1. wurtzite aluminum nitride, Ca_Al-Zn_Al pair, charge -1, spin 1/2, about Cs symmetry, nucleus: Al with 4 N at 1.86 to 1.89 Å, 1.86 Å from the atom with the most spin, mean of 2 alike: r²SCAN on HSE06 geometries ²⁷Al CQ -3.87 MHz, Voronoi spin population of the atom -0.003 electrons